Within optB88-vdW//r2SCAN+rVV10, the reaction Hf(NMe2)4 → Hf(NMe2)3* + NMe2* (Hf(NMe2)4 = tetrakis(dimethylamido)hafnium) at a full inhibitor layer of butanal (bound by butanal → C4H7O* + H*; 3.8 per nm²), less one molecule per cell, on bare C54-phase TiSi2(001) (simulation cell cross-section 1.57 nm²) (remark: not checked against measurements; from a constrained structure, not a true saddle; the inhibitors move aside, over an unknown barrier; the slab has a lower form) is found to have an ETS − E(separated reactants) of 0.65 eV, an activation barrier from the adsorbed state of 1.96 eV and a ΔETS, inhibited minus uninhibited surface, each at its best site of 3.36 eV.
Within r2SCAN+rVV10//rev-vdW-DF2, CHC* → C2* + H* on Hf/N-terminated HfN(100) (remark: not checked against measurements; the program warned about an electronic state) is found to have a reaction energy with each species adsorbed separately of 0.19 eV.
Within HSE06-D3(BJ)//r2SCAN+rVV10, the reaction GeCl2(g) → GeCl2* (addition to dangling bonds; the Ge atom bridges the two sites) at the two atoms of the upper terrace's last dimer (bare Si and bare Si) on clean silicon (001) 2×1 surface with SB steps of the rebonded type (periodic surface cell, 4.73 nm²) (remark: r2SCAN+rVV10 missed its lab check on barriers; a lower path may exist; other bonds change too; the steps were kept buckled, though a level form with spins is lower in some methods) is found to have a saddle-point energy relative to the separated reactants of -1.19 eV and an activation energy for the back reaction of 0.62 eV.
Within r2SCAN with semicore states, a Zn atom (bonded to 4 O at 1.96 to 2.01 Å) in InGaZnO4 (amorphous, low density, 5.24 g/cm³) (pristine structure from quench run 7) (remark: such values missed their lab check; a learned potential made the glass; the sign means little, as η is near 1) is found to have an electric quadrupole interaction constant C_Q(⁶⁷Zn) of -16.5 MHz.